As42Te58 glass
functional: r2SCAN with HSE06's shift
remark: a learned potential made the glass; this method failed a lab check: Tauc gap, between like materials
computed Tauc optical gap: 0.603 eV

72.4In2O3-27.6SnO2 glass (mol%)
functional: DFT (r2SCAN)
remark: a learned potential made the glass
low-frequency dielectric constant: 16.5